r²SCAN run on amorphous Ga-Zn oxide (Ga:Zn = 1:2), Ga atom (neighbours O at 1.83, 1.83, 1.87 and 1.89 Å; nearest metal Ga at 2.93 Å; 4.3 Å from the defect) at an O vacancy with one H 2.9 Å away (charge 0; as H on metal; the missing O was bonded to 1 Ga and 3 Zn; the metals nearest to the vacant site are Zn at 1.7 Å, Zn at 1.9 Å, Ga at 3.4 Å, Zn at 3.4 Å and Ga at 3.6 Å) (remark: not checked against measurements; a learned potential made the glass; this method's Ga and In couplings were 30 to 70% too small in two measured radicals; the isotropic part lacks core polarization; this form is never the stable one in HSE06) finished: Ga-69 isotropic HFCC = 26.7 MHz, smallest-magnitude principal value of the ⁶⁹Ga hyperfine tensor = 26.0 MHz, intermediate-magnitude principal value of the ⁶⁹Ga hyperfine tensor = 26.4 MHz, largest-magnitude principal value of the ⁶⁹Ga hyperfine tensor = 27.7 MHz
HSE06 on r2SCAN geometries run on a-Ga2O3, metal with the most spin at an O vacancy holding one H (charge 0; with one electron trapped on metals) (remark: not checked against measurements; a learned potential made the glass; this method's Ga and In couplings were 30 to 70% too small in two measured radicals; the isotropic part lacks core polarization; such forms are almost never the stable ones; some sites may ionize in a larger cell) finished: mean ⁶⁹Ga Fermi-contact hyperfine coupling across 33 sites where that is Ga = 2984 MHz, minimum ⁶⁹Ga A_iso over 33 sites where that is Ga = 1015 MHz, isotropic ⁶⁹Ga hyperfine coupling, highest of 33 sites where that is Ga = 5016 MHz, variation (1σ) of the isotropic hyperfine coupling constant of the ⁶⁹Ga nucleus over 33 sites where that metal is Ga = 1200 MHz, isotropic ⁶⁹Ga hyperfine coupling (mean over the 18 sites where it's bonded to 3 O) = 3105 MHz
LAK on r2SCAN geometries run on amorphous Ga-Zn oxide (Ga:Zn = 2:1), Ga atom (neighbours O at 1.88, 1.93 and 1.97 Å; H at 1.84 Å; nearest metal Ga at 2.93 Å; 1.84 Å from the defect) with the most spin in its sphere at an O vacancy with one H 3.0 Å away (charge 0; as H on metal; the missing O was bonded to 2 Ga and 2 Zn; the metals nearest to the vacant site are Ga at 1.9 Å, Zn at 2.1 Å, Ga at 2.1 Å, Zn at 3.2 Å and Ga at 3.2 Å) (remark: not checked against measurements; a learned potential made the glass; the isotropic part lacks core polarization; this form is never the stable one in HSE06) finished: Ga-69 isotropic HFCC = 2391 MHz, smallest-magnitude principal value of the ⁶⁹Ga hyperfine tensor = 2318 MHz, intermediate-magnitude principal value of the ⁶⁹Ga hyperfine tensor = 2323 MHz, largest-magnitude principal value of the ⁶⁹Ga hyperfine tensor = 2531 MHz
HSE06 on r2SCAN geometries run on Ga-Zn-O in the amorphous phase (Ga:Zn at. ratio 5:1), Ga atom (neighbours O at 1.79, 1.79 and 1.83 Å; nearest metal Ga at 2.73 Å; 1.98 Å from the defect) at an O vacancy with one H 2.2 Å away (charge 0; as H on metal; the missing O was bonded to 2 Ga and 1 Zn; the metals nearest to the vacant site are Ga at 1.8 Å, Ga at 2.0 Å, Zn at 2.4 Å, Ga at 3.1 Å and Ga at 3.1 Å) (remark: not checked against measurements; a learned potential made the glass; this method's Ga and In couplings were 30 to 70% too small in two measured radicals; the isotropic part lacks core polarization; this form is never the stable one in HSE06) finished: Ga-69 isotropic HFCC = 524 MHz, smallest-magnitude principal value of the ⁶⁹Ga hyperfine tensor = 463 MHz, intermediate-magnitude principal value of the ⁶⁹Ga hyperfine tensor = 466 MHz, largest-magnitude principal value of the ⁶⁹Ga hyperfine tensor = 643 MHz
HSE06 on r2SCAN geometries run on amorphous In-Ga-Zn oxide (In:Ga:Zn = 1:3:6), Ga atom (neighbours O at 1.80, 1.82 and 1.84 Å; nearest metal Zn at 2.66 Å; 2.26 Å from the defect) at an O vacancy holding one H (charge 0; as H on metal; the missing O was bonded to 2 Ga and 1 Zn; nearest metals Ga at 1.7 Å, Zn at 2.0 Å, Ga at 2.3 Å, Zn at 3.2 Å and Ga at 3.3 Å) (remark: not checked against measurements; a learned potential made the glass; this method's Ga and In couplings were 30 to 70% too small in two measured radicals; the isotropic part lacks core polarization; this form is never the stable one in HSE06) finished: Ga-69 isotropic HFCC = 690 MHz, smallest-magnitude principal value of the ⁶⁹Ga hyperfine tensor = 629 MHz, intermediate-magnitude principal value of the ⁶⁹Ga hyperfine tensor = 634 MHz, largest-magnitude principal value of the ⁶⁹Ga hyperfine tensor = 806 MHz